Calculated properties

[DFT-PBEsol] Zr3TiN4 (Pmm2): electronic DOS in a window of about ±0.2 eV centered on the Fermi energy = 0.279 states/eV per atom
[DFT-r2SCAN] Sr2IrRuFe2Sn4 (C222): electronic DOS in a window of about ±0.2 eV centered on the Fermi energy = 0.517 states/eV per atom, spin polarisation near the Fermi level = 3.02 %, largest on-site spin moment = 3.027 μ_B